Computed values

With OFR2, we obtain for K2NaAgO2 (P-4m2) an energy relative to the composition-weighted average of KNaO and KAgO in their P4/nmm forms of 2.651 meV/atom.
With DFT (r2SCAN), we obtain for K<sub>4</sub>NaAg<sub>3</sub>O<sub>4</sub> (I-42m, tetragonal) (remark: doubtful: the cell and its end members may not have kept one structure) an energy relative to the composition-weighted average of KNaO and KAgO in their P4/nmm forms of 3.661 meV/atom.